DFT results

PBEsol on rescaled r2SCAN geometries predicts that cleavage fracture on a (0001) plane decorated with Co_Ru substitutional defects in Ru [P6_3/mmc] (5.26 Co per nm² or 1 per 3 primitive cells of the plane, neutral cell, cut between atomic planes 2.13 Å apart) (remark: not checked against measurements; may be of another magnetic state) has a change in rigid work of separation per Co atom relative to the pure crystal of -0.23 eV, a critical stress σc for rigid cleavage, estimated at the r²SCAN peak-stress opening of 40.8 GPa and a relative change in maximum cleavage stress with respect to the pristine crystal, estimated at the separation where the r²SCAN traction peaks of -3.1 %.